Calculated properties

CoNi₇ (P6̄m2) / GGA-PBEsol / unit-cell parameter a: 4.902 Å / lattice constant c: 4.005 Å
rock-salt TiC (Fm-3m), Nb substituting for Ti, 1 in 27 / HSE / density of states within about 0.4 eV of the Fermi energy: 0.105 states/eV per atom
MoSe₆V₂ (P1̄), substitutional W on the Mo site (W_Mo), 1 in 4 / r2SCAN+SOC (remark: doubtful: it includes the strain energy of another functional's geometry) / substitution energy: 0.48 eV
ordered Ga₀.₅Al₀.₅N (Cm), (010) facet, 7.9 Å film / GGA-PBEsol / E_surf: 2.15 J m-2
Cd₂OSe (I4̄2d), (110) facet, 5.9 Å film / r2SCAN+D4 / E_surf: 0.65 J m-2
Al₅Ti₂ (I4/mmm), neutral Ti monovacancy (VTi), 35-atom cell / r²SCAN / density of states within about 0.4 eV of the Fermi energy: 0.619 states/eV per atom
CoMoPt₁₄ (P4/mmm), neutral antisite Mo on the Pt sublattice (MoPt) (site 5 of 5), 32-atom cell, from the pure elements / r²SCAN / energy of formation: -0.88 eV
CuMnZr₂ (P4/mmm), (110) facet, 9.0 Å film / r²SCAN / mean distance to the closest neighbouring atom: 2.636 Å / film thickness (nucleus to nucleus): 6.911 Å / closest atom–atom distance: 2.530 Å